First-principles data

Ag₄GeTe₃ (Cc) by r2SCAN+rVV10 → electron occupation of the 4d subshell per silver atom 9.9, band center ε_4d − E_VBM of occupied Ag states -4.44 eV, electron occupation of the 4s subshell per germanium atom 1.8, band center ε_4s − E_VBM of occupied Ge states -7.72 eV, electron occupation of the 4p subshell per germanium atom 2.4, electron occupation of the 5s subshell per tellurium atom 1.8
LiY2IrO6 (P21/c) by r2SCAN → electron occupation of the 4d subshell per yttrium atom 1.2, band center ε_4d − E_VBM of occupied Y states -4.08 eV, electron occupation of the 5d subshell per iridium atom 6.4, band center ε_5d − E_VBM of occupied Ir states -4.60 eV, electron occupation of the 2p subshell per oxygen atom 4.9, band center ε_2p − E_VBM of occupied O states -3.56 eV
MnTi5S10 (P-3m1) by r2SCAN+rVV10 → B/G 1.40, compressional wave velocity 5.01 km s⁻¹, shear sound velocity 3.03 km s⁻¹, average elastic wave velocity v_m 3.35 km s⁻¹, Debye temperature (Θ_D) 377 K, lower limit of lattice thermal conductivity 0.88 W/(m·K)
CsLiPu₂Se₄ (Cmcm) by r2SCAN+rVV10 → electron effective mass m_e* along the a direction 5.3 mₑ, electron effective mass along c 29 mₑ